First-principles data

When BiCY$_{3}$ (space group Cmmm) is calculated with r2SCAN meta-GGA, the Im ε$_{inter}$ at ħω = 0.5 eV is 25, the Im ε$_{inter}$ at ħω = 0.75 eV is 22, the Im ε$_{inter}$ at ħω = 1 eV is 17, the Im ε$_{inter}$ at ħω = 1.25 eV is 12, the Im ε$_{inter}$ at ħω = 1.5 eV is 13 and the Im ε$_{inter}$ at ħω = 2 eV is 12. We ran r2SCAN meta-GGA on GaYZr$_{2}$ (space group Cmcm) and found that its Im ε$_{inter}$ at ħω = 0.5 eV is 77, its Im ε$_{inter}$ at ħω = 0.75 eV is 49, its Im ε$_{inter}$ at ħω = 1 eV is 45, its Im ε$_{inter}$ at ħω = 1.25 eV is 33, its Im ε$_{inter}$ at ħω = 1.5 eV is 22 and its Im ε$_{inter}$ at ħω = 2 eV is 13. We ran r2SCAN meta-GGA on In$_{5}$Ti$_{4}$Zn$_{2}$ (space group P2/m) and found that its Im ε$_{inter}$ at ħω = 3 eV is 12 and its Im ε$_{inter}$ at ħω = 5 eV is 14. We ran r2SCAN meta-GGA on Ru$_{5}$Si$_{3}$ (space group P6$_{3}$/mcm) and found that its Im ε$_{inter}$ at ħω = 0.5 eV is 50, its Im ε$_{inter}$ at ħω = 0.75 eV is 49, its Im ε$_{inter}$ at ħω = 1 eV is 41, its Im ε$_{inter}$ at ħω = 1.25 eV is 32, its Im ε$_{inter}$ at ħω = 1.5 eV is 27 and its Im ε$_{inter}$ at ħω = 2 eV is 22. We ran r2SCAN meta-GGA on AgAu$_{2}$In (space group I4/mmm) and found that its Im ε$_{inter}$ at ħω = 3 eV is 6.2 and its Im ε$_{inter}$ at ħω = 5 eV is 4.0. When SrAs2 (space group Pnma) is calculated with r2SCAN+rVV10, the Im ε$_{inter}$ at ħω = 3 eV is 11 and the Im ε$_{inter}$ at ħω = 5 eV is 11. When V2NiAl (space group P4/mmm) is calculated with r2SCAN meta-GGA, the Im ε$_{inter}$ at ħω = 0.5 eV is 68, the Im ε$_{inter}$ at ħω = 0.75 eV is 37, the Im ε$_{inter}$ at ħω = 1 eV is 26, the Im ε$_{inter}$ at ħω = 1.25 eV is 24, the Im ε$_{inter}$ at ħω = 1.5 eV is 24 and the Im ε$_{inter}$ at ħω = 2 eV is 24. When La4Pd12Ga (space group Im-3m) is calculated with r2SCAN meta-GGA, the Im ε$_{inter}$ at ħω = 0.5 eV is 34, the Im ε$_{inter}$ at ħω = 0.75 eV is 24, the Im ε$_{inter}$ at ħω = 1 eV is 26, the Im ε$_{inter}$ at ħω = 1.25 eV is 23, the Im ε$_{inter}$ at ħω = 1.5 eV is 17 and the Im ε$_{inter}$ at ħω = 2 eV is 16. We ran r2SCAN meta-GGA on Sc4Bi2N (space group I4/mmm) and found that its Im ε$_{inter}$ at ħω = 3 eV is 11 and its Im ε$_{inter}$ at ħω = 5 eV is 10. We ran r2SCAN meta-GGA on GaNiPdRh (space group F$\bar{4}$3m) and found that its Im ε$_{inter}$ at ħω = 3 eV is 12 and its Im ε$_{inter}$ at ħω = 5 eV is 5.6. We ran r2SCAN meta-GGA on NiPdSb$_{2}$Sr (space group P4/nmm) and found that its Im ε$_{inter}$ at ħω = 3 eV is 6.9 and its Im ε$_{inter}$ at ħω = 5 eV is 9.2. When MgRh$_{6}$Si$_{4}$ (space group P$\bar{6}$m2) is calculated with r2SCAN meta-GGA, the Im ε$_{inter}$ at ħω = 3 eV is 12 and the Im ε$_{inter}$ at ħω = 5 eV is 10. When MgNbRh2 (space group I4/mmm) is calculated with r2SCAN meta-GGA, the Im ε$_{inter}$ at ħω = 3 eV is 26 and the Im ε$_{inter}$ at ħω = 5 eV is 9.9. We ran r2SCAN meta-GGA on BaPd$_{3}$Si$_{2}$ (space group P6/mmm) and found that its Im ε$_{inter}$ at ħω = 3 eV is 6.2 and its Im ε$_{inter}$ at ħω = 5 eV is 6.1. We ran r2SCAN+rVV10 on PSSb$_{2}$Y$_{4}$ (space group P2/m) and found that its Im ε$_{inter}$ at ħω = 0.5 eV is 1.5, its Im ε$_{inter}$ at ħω = 0.75 eV is 0.54, its Im ε$_{inter}$ at ħω = 1 eV is 3.2, its Im ε$_{inter}$ at ħω = 1.25 eV is 5.1, its Im ε$_{inter}$ at ħω = 1.5 eV is 6.6 and its Im ε$_{inter}$ at ħω = 2 eV is 8.0. When TiNbAlC (space group P-6m2) is calculated with r2SCAN meta-GGA, the Im ε$_{inter}$ at ħω = 0.5 eV is 32, the Im ε$_{inter}$ at ħω = 0.75 eV is 36, the Im ε$_{inter}$ at ħω = 1 eV is 33, the Im ε$_{inter}$ at ħω = 1.25 eV is 30, the Im ε$_{inter}$ at ħω = 1.5 eV is 22 and the Im ε$_{inter}$ at ħω = 2 eV is 15. We ran r2SCAN meta-GGA on In$_{3}$PtSi$_{2}$Y$_{3}$ (space group P$\bar{6}$2m) and found that its Im ε$_{inter}$ at ħω = 0.5 eV is 23, its Im ε$_{inter}$ at ħω = 0.75 eV is 12, its Im ε$_{inter}$ at ħω = 1 eV is 13, its Im ε$_{inter}$ at ħω = 1.25 eV is 21, its Im ε$_{inter}$ at ħω = 1.5 eV is 20 and its Im ε$_{inter}$ at ħω = 2 eV is 21. When Ir$_{3}$La$_{2}$P$_{4}$Ti (space group P$\bar{4}$m2) is calculated with r2SCAN meta-GGA, the Im ε$_{inter}$ at ħω = 3 eV is 12 and the Im ε$_{inter}$ at ħω = 5 eV is 11. When AlCu$_{2}$Zn (space group Pmm2) is calculated with r2SCAN meta-GGA, the Im ε$_{inter}$ at ħω = 3 eV is 19 and the Im ε$_{inter}$ at ħω = 5 eV is 5.5. We ran r2SCAN meta-GGA on Au2InAl (space group P21/m) and found that its Im ε$_{inter}$ at ħω = 0.5 eV is 109, its Im ε$_{inter}$ at ħω = 0.75 eV is 75, its Im ε$_{inter}$ at ħω = 1 eV is 51, its Im ε$_{inter}$ at ħω = 1.25 eV is 34, its Im ε$_{inter}$ at ħω = 1.5 eV is 27 and its Im ε$_{inter}$ at ħω = 2 eV is 20. We ran r2SCAN meta-GGA on Zr2TcTl (space group P4/mmm) and found that its Im ε$_{inter}$ at ħω = 3 eV is 22 and its Im ε$_{inter}$ at ħω = 5 eV is 12. When Hf$_{2}$Pt$_{3}$Zn (space group P4mm) is calculated with r2SCAN meta-GGA, the Im ε$_{inter}$ at ħω = 3 eV is 16 and the Im ε$_{inter}$ at ħω = 5 eV is 16. When In$_{3}$PtRh$_{2}$Y$_{3}$ (space group P$\bar{6}$2m) is calculated with r2SCAN meta-GGA, the Im ε$_{inter}$ at ħω = 0.5 eV is 61, the Im ε$_{inter}$ at ħω = 0.75 eV is 54, the Im ε$_{inter}$ at ħω = 1 eV is 35, the Im ε$_{inter}$ at ħω = 1.25 eV is 29, the Im ε$_{inter}$ at ħω = 1.5 eV is 20 and the Im ε$_{inter}$ at ħω = 2 eV is 12. We ran r2SCAN meta-GGA on Ag$_{2}$Pd$_{5}$Zn (space group I4/mmm) and found that its Im ε$_{inter}$ at ħω = 3 eV is 9.1 and its Im ε$_{inter}$ at ħω = 5 eV is 4.8. When BaGaRh (space group P4/nmm) is calculated with r2SCAN+rVV10, the Im ε$_{inter}$ at ħω = 0.5 eV is 25, the Im ε$_{inter}$ at ħω = 0.75 eV is 42, the Im ε$_{inter}$ at ħω = 1 eV is 33, the Im ε$_{inter}$ at ħω = 1.25 eV is 23, the Im ε$_{inter}$ at ħω = 1.5 eV is 23 and the Im ε$_{inter}$ at ħω = 2 eV is 15. We ran r2SCAN meta-GGA on LaMg$_{4}$Rh (space group Pmma) and found that its Im ε$_{inter}$ at ħω = 3 eV is 8.8 and its Im ε$_{inter}$ at ħω = 5 eV is 4.5. When Al$_{9}$CaLa$_{2}$ (space group R$\bar{3}$m) is calculated with r2SCAN meta-GGA, the Im ε$_{inter}$ at ħω = 0.5 eV is 121, the Im ε$_{inter}$ at ħω = 0.75 eV is 71, the Im ε$_{inter}$ at ħω = 1 eV is 57, the Im ε$_{inter}$ at ħω = 1.25 eV is 49, the Im ε$_{inter}$ at ħω = 1.5 eV is 46 and the Im ε$_{inter}$ at ħω = 2 eV is 29. We ran r2SCAN+rVV10 on CuAu2GeTe4 (space group I-4) and found that its Im ε$_{inter}$ at ħω = 0.5 eV is 5.7, its Im ε$_{inter}$ at ħω = 0.75 eV is 12, its Im ε$_{inter}$ at ħω = 1 eV is 16, its Im ε$_{inter}$ at ħω = 1.25 eV is 11, its Im ε$_{inter}$ at ħω = 1.5 eV is 10 and its Im ε$_{inter}$ at ħω = 2 eV is 5.2. When Au$_{4}$LaSr$_{3}$ (space group Im$\bar{3}$m) is calculated with r2SCAN meta-GGA, the Im ε$_{inter}$ at ħω = 3 eV is 4.7 and the Im ε$_{inter}$ at ħω = 5 eV is 5.6. We ran r2SCAN meta-GGA on AgAu$_{12}$Pd$_{3}$ (space group P4/mmm) and found that its Im ε$_{inter}$ at ħω = 3 eV is 8.5 and its Im ε$_{inter}$ at ħω = 5 eV is 5.0. When P$_{5}$TeY$_{6}$ (space group C2/m) is calculated with r2SCAN meta-GGA, the Im ε$_{inter}$ at ħω = 0.5 eV is 1.0, the Im ε$_{inter}$ at ħω = 0.75 eV is 0.27, the Im ε$_{inter}$ at ħω = 1 eV is 0.11, the Im ε$_{inter}$ at ħω = 1.25 eV is 0.06, the Im ε$_{inter}$ at ħω = 1.5 eV is 0.36 and the Im ε$_{inter}$ at ħω = 2 eV is 7.0. We ran r2SCAN meta-GGA on Ga$_{3}$RuY$_{3}$ (space group C2/m) and found that its Im ε$_{inter}$ at ħω = 3 eV is 9.8 and its Im ε$_{inter}$ at ħω = 5 eV is 8.6.